We ran TASK on Hf2As (10-10) (P-62m, hexagonal) (film 18.7 angstroms in thickness) and found that its density of electronic states g(E) within roughly 0.2 eV on either side of the Fermi level is 0.464 states/eV per atom.
When Al4Ni4CoTi (Cm, monoclinic) is calculated with r²SCAN, the density of electronic states g(E) within roughly 0.2 eV on either side of the Fermi level is 0.456 states/eV per atom.